tetragonal HgPd5Se(001) (P4/mmm), slab: large by r²SCAN => meta-GGA (r2SCAN) adsorption energy for *O 1.416 eV
tetragonal Mo2CeSi2C(001) (P4/mmm) by r²SCAN => meta-GGA (r2SCAN) adsorption energy for *O -1.80 eV, meta-GGA (r2SCAN) adsorption energy for *N -0.65 eV, r2SCAN adsorption energy of N relative to that of O 1.149 eV
1T-PdSe2(0001), slab: large by r²SCAN => meta-GGA (r2SCAN) adsorption energy for *O 2.308 eV
tetragonal Fe2ErSi2(001) (I4/mmm) by r²SCAN => meta-GGA (r2SCAN) adsorption energy for *O -2.09 eV, meta-GGA (r2SCAN) adsorption energy for *N -1.28 eV, r2SCAN adsorption energy of N relative to that of O 0.817 eV
cubic HfCu3Te4(100) (P-43m) by r²SCAN => meta-GGA (r2SCAN) adsorption energy for *O 0.57 eV, r2SCAN-calculated adsorption energy E_ads for CO -1.34 eV, r²SCAN adsorption energy difference ΔE_O − ΔE_CO 1.92 eV
hexagonal Mn2Ti(10-10) (P63/mmc) by r²SCAN => meta-GGA (r2SCAN) adsorption energy for *O -2.92 eV, meta-GGA (r2SCAN) adsorption energy for *N -2.46 eV, r2SCAN adsorption energy of N relative to that of O 0.466 eV
tetragonal CdPt9Hf2(001) (P4/mmm) by r²SCAN => meta-GGA (r2SCAN) adsorption energy for *O 1.43 eV, meta-GGA (r2SCAN) adsorption energy for *C 2.01 eV, r2SCAN adsorption energy of C relative to that of O 0.578 eV
orthorhombic Ga4Zn4La3 (Immm) by r²SCAN => meta-GGA (r2SCAN) adsorption energy for *O -2.427 eV
orthorhombic RhLaSb(010) (Pnma) by r²SCAN => meta-GGA (r2SCAN) adsorption energy for *O -1.80 eV, r2SCAN-calculated adsorption energy E_ads for OH -1.94 eV, r²SCAN adsorption energy difference ΔE_O − ΔE_OH 0.14 eV
monoclinic Zn3RhSr3(20-1) (C2/m) by r²SCAN => meta-GGA (r2SCAN) adsorption energy for *O -1.94 eV, r2SCAN-calculated adsorption energy E_ads for CO -1.87 eV, r²SCAN adsorption energy difference ΔE_O − ΔE_CO -0.068 eV
tetragonal V2Nb5(103) (I4/mmm), slab: large by r²SCAN => meta-GGA (r2SCAN) adsorption energy for *O -2.802 eV
TaPd (P4/nmm), (001) surface by r²SCAN => meta-GGA (r2SCAN) adsorption energy for *O -0.70 eV
alpha-Pd3Mg(114) by r²SCAN => meta-GGA (r2SCAN) adsorption energy for *O 0.71 eV, r2SCAN-calculated adsorption energy E_ads for CO -2.24 eV, r²SCAN adsorption energy difference ΔE_O − ΔE_CO 2.948 eV
ZrFeCo (Imma), (010) surface by r²SCAN => meta-GGA (r2SCAN) adsorption energy for *O -2.751 eV
tetragonal Nb3Si(110) (I-4) by r²SCAN => meta-GGA (r2SCAN) adsorption energy for *O -2.374 eV
tetragonal BiNi2Gd5(001) (I4/mcm), slab: large by r²SCAN => meta-GGA (r2SCAN) adsorption energy for *O -3.012 eV